DFT results

wurtzite ZnO (P63mc), Pt on Zn's site, charge -1, spin 1/2, about Cs symmetry, nucleus: Pt with 3 O at 2.04 to 2.29 Å and 2 Zn at 2.67 to 2.68 Å, part of the defect and with the most spin; r²SCAN on HSE06 geometries (remark: transition-metal guests' couplings missed their lab check; much of the isotropic part may be the PAW potential's error; the orbital term is left out, and may be large; in a test radical the isotropic part was over 25% off the all-electron value); ¹⁹⁵Pt isotropic hyperfine constant 3842 MHz
4H-SiC, Pt in an interstitial position (Pt$_{\mathrm{i}}$), 4H polytype, charge -1, spin 1/2, about C1 symmetry, nucleus: Pt with 3 C at 2.01 to 2.30 Å and 5 Si at 2.13 to 2.60 Å, part of the defect, 2.13 Å from the atom with the most spin; DD-PBE0 on HSE06 geometries (remark: transition-metal guests' couplings missed their lab check); ¹⁹⁵Pt isotropic hyperfine constant -29.7 MHz; anisotropic ¹⁹⁵Pt hyperfine coupling constant b (A∥ = a + 2b) 19.4 MHz